1. GaZn2O2N [Cmc21]: DD-RSH-CAM calculated band gap by DD-RSH-CAM 3.15 eV